Calculated properties

Crystal	Space group	Case	Method	Result
CaGa2Pt2	I4/mmm	-	r2SCAN	volume per atom 18.4 Å³ per atom
Hf2KN3	P6_3/mmc	-	r2SCAN	volume per atom 13.8 Å³ per atom
HfLi4NiO6	C2	-	r2SCAN	rigidity modulus 84 GPa; elastic modulus (E) 205 GPa
BaO3Zn2	Immm	-	r2SCAN	volume per atom 13.3 Å³ per atom
Mg2GeTe4	I-4	(102) surface	r2SCAN+rVV10	E_surf 0.51 J/m2
Al4O9Zn3	C2/c	-	a calculation of effective masses (r2SCAN on HSE06's structure, without spin-orbit coupling)	splitting between the spin-up and spin-down conduction band minima 0.00 eV; splitting between the lowest and next conduction bands at the conduction band minimum 1.03 eV; smallest separation ΔE_min to the next band for near-edge hole states 0.01 eV; smallest principal effective mass of holes 3.43 m0; highest hole effective mass in any crystal direction 4.85 m0; magnitude of the exchange splitting of the valence band edge 0.00 eV
SrBON	P21/c	-	HSE06	total magnetic moment per atom 0.00 Bohr magnetons per atom
Ni2PdTa	P4/nmm	-	r2SCAN	crystallographic density Dx 12.81 g cm⁻³; energy relative to competing phases 35 meV/atom; E_coh 5.69 eV per atom; density of states at the Fermi level 0.39 per eV per atom